Calculated properties

compound & space group & system & theory & theoretical ε(lowest unoccupied) − ε(highest occupied) [eV] & total spin moment ms of the cell [μB] & highest spin magnetic moment among all atomic sites [μB] \\
\hline
Eu2CoS2Te2O14 & P-1 & Se substituting for O (site 7 of 7), 1 in 28 & HSE06 & 0.220 & 26 & 6.450 \\